Formula; System; Theory; Remark; Oxygen-17 quadrupolar coupling C_Q [MHz]
amorphous InGaZnO4 of low density (5.24 g/cm³); O atom (bonded to 3 In at 2.07 to 2.16 Å), defect-free, quenched sample 5; r2SCAN with semicore states; "such values missed their lab check; a learned potential made the glass"; 4.38